When substitutional nitrogen on the oxygen site (N_O) in bixbyite indium(III) oxide (Ia-3, No. 206) (charge +3, spin 1, about C1 symmetry, nucleus: In with 5 O at 2.09 to 2.19 Å, 2.62 Å from the atom with the most spin) is calculated with DD-PBE0 on HSE06 geometries (remark: the isotropic part lacks core polarization), the isotropic hyperfine coupling constant a_iso for ¹¹⁵In is -37.3 MHz and the axial component of the ¹¹⁵In hyperfine tensor, (A∥ − a_iso)/2 is 4.16 MHz.